[HSE06+SOC] CdTe/Hg0.125Mg0.875Te interface on a (001) CdTe substrate: electron barrier from the first layer into the second = 0.730 eV, hole barrier from the first layer into the second = 0.459 eV, theoretical first layer's gap = 1.27 eV, theoretical second layer's gap = 2.46 eV
[a dielectric-dependent hybrid+SOC] β-In0.25Ga1.75O3/β-AlGaO3 interface on a (−201) β-Al0.25Ga1.75O3 substrate: electron barrier from the first layer into the second = 0.888 eV, theoretical first layer's gap = 4.90 eV, theoretical second layer's gap = 6.14 eV